Computed values

- Au3Cd2 (C2/m): GGA-PBEsol formation energy -0.2 eV/atom